Task: estimate the r2SCAN result for an In atom (neighbours O at 2.02, 2.10, 2.16, 2.17 and 2.22 Å; nearest metal Ga at 2.92 Å; 2.42 Å from the defect) at an O vacancy (charge +2; the missing O was bonded to 3 In and 1 Ga; nearest metals Ga at 2.1 Å, In at 2.3 Å, In at 2.4 Å, In at 2.5 Å and Zn at 3.1 Å) in a-InGaZnO4 (remark: such values missed their lab check, which had only other elements; a learned potential made the glass; includes a lasting rearrangement of the glass; the sign means little, as η is near 1).
Answer: ¹¹⁵In quadrupole coupling C_Q (eQV_zz/h) -179 MHz and asymmetry parameter η of the electric field gradient tensor 0.98